First-principles data

formula & symmetry & system & functional & remark & result \\
\hline
In$_{6}$Al$_{2}$As$_{7}$Sb & No. 156 & germanium incorporated on the arsenic sublattice (site 4 of 7), 14.3% Ge doping & optB88-vdW & doubtful & M$_{tot}$ per cell 0.007 Bohr magnetons; largest single-site spin moment (m$_{max}$) 0.004 Bohr magnetons \\
Sc$_{5}$Sb$_{4}$Bi & No. 71 & neutral scandium vacancy (site 2 of 3), supercell of 30 atoms & r2SCAN+SOC & - & density of electronic states g(E) within roughly 0.4 eV on either side of the Fermi level 0.293 states/eV per atom \\
Mo$_{2}$Pd$_{3}$ & No. 139 & (110) surface, 5.8 Å thick film & PBEsol & - & density of electronic states g(E) within roughly 0.2 eV on either side of the Fermi level 1.133 states/eV per atom \\
CoSI & C2/m & - & GLLB-SC & - & calculated minimum direct band gap 0.790 eV \\
Mg$_{2}$ZnHgTe$_{4}$ & No. 6 & - & AM05 & - & formation enthalpy -0.5 eV per atom \\
CaZnTeO$_{5}$ & No. 15 & - & HISS+SOC & - & effective mass of electrons 0.40 mₑ \\
α-elemental iron & - & substitutional lithium impurity, 1 out of 32 & MACE-MPA-0 (machine-learned potential) & - & substitution energy E$_{sub}$ 1.0 eV \\
K$_{3}$HfTa$_{2}$O$_{9}$ & No. 164 & antimony incorporated on the tantalum sublattice, 1 out of 6 & r2SCAN & - & density of electronic states g(E) within roughly 0.4 eV on either side of the Fermi level 0.400 states/eV per atom \\
gallium monophosphide & - & platinum incorporated on the gallium sublattice, 1 out of 27 & LDA & doubtful & M$_{tot}$ per cell 0.006 Bohr magnetons; largest single-site spin moment (m$_{max}$) 0.001 Bohr magnetons \\
hexagonal trinickel nitride & - & (11$\bar{2}$0) surface, 4.5 Å thick film & r2SCAN & - & electron work function 4.6 eV \\
sodium metagallate & - & slab model of the (010) surface, approximately 7 Å thick, with Cu on the outermost Na sites & PBEsol & - & average nearest-neighbor distance 1.855 Å; vertical distance between the top and bottom atoms 6.128 Å; nearest-neighbour distance from a substitution site to the rest of the slab 1.807 Å \\
SrZn$_{2}$InGa & No. 107 & (100) surface, 8.8 Å thick film & HSE12s & - & density of electronic states g(E) within roughly 0.2 eV on either side of the Fermi level 0.406 states/eV per atom \\
Ta$_{2}$NbMoSe$_{8}$ & No. 187 & neutral selenium vacancy (site 1 of 4), vs. pure elements, 36 atoms/cell & rVV10 & - & E$_{form}$ 3.1 eV \\
HfNbN$_{2}$ & No. 57 & (100) surface, 12.2 Å thick film & r2SCAN & - & surface formation energy 2.6 J/m^2 \\
MgVCo$_{2}$ & No. 123 & - & PBEsol+DMFT & - & long-time d-shell moment in the paramagnet (maximum over sites) 0.399 Bohr magnetons; largest unscreened (instantaneous) d-shell local moment 1.861 Bohr magnetons; m*/m$_{band}$ 1.695 \\
Ca3Pd2Ga3Ge & P-62m & (10-10) surface, 18.8 Å film & HSE06 & - & density of electronic states g(E) within roughly 0.2 eV on either side of the Fermi level 0.287 states/eV per atom \\
LaPt$_{3}$Al$_{2}$ & No. 63 & neutral lanthanum vacancy, supercell of 24 atoms & HISS & - & density of electronic states g(E) within roughly 0.4 eV on either side of the Fermi level 0.302 states/eV per atom \\
Sr$_{2}$CaSnTe$_{4}$ & No. 10 & neutral strontium vacancy (site 1 of 2), supercell of 32 atoms & r2SCAN & - & M$_{tot}$ per cell 0.010 Bohr magnetons; largest single-site spin moment (m$_{max}$) 0.045 Bohr magnetons \\
SrCa$_{3}$Zn & No. 8 & (010) surface, 8.2 Å thick film & HSE12s & doubtful: it includes the strain energy of another functional's geometry & surface formation energy 0.5 J/m^2 \\
LaCr$_{4}$Al$_{8}$ & No. 12 & cadmium incorporated on the aluminum sublattice (14-fold site), 1 out of 16 & r2SCAN & doubtful: it includes the strain energy of another functional's geometry & substitution energy E$_{sub}$ -1.0 eV \\
Zr$_{5}$TiZn$_{4}$ & No. 123 & (110) surface, 9.2 Å thick film & r2SCAN & - & electron work function 4.0 eV \\
Ba$_{2}$InO$_{3}$F & No. 129 & (100) surface, 10.4 Å thick film & HSE06 & - & VBM depth below vacuum 4.7 eV \\
VCo5Zn2 & I4/mmm & neutral Co vacancy (next to 6 Co, 2 V and 4 Zn), 32-atom cell, from the pure elements & PBEsol & - & E$_{form}$ 1.7 eV \\
SrNi$_{2}$Ga$_{2}$ & - & slab model of the (101) surface, slab thickness of about 12 Å, indexed in the ordered cell, Ga atoms nearest the surface replaced with Al & PBEsol & - & calculated electronic band gap 0.0 eV \\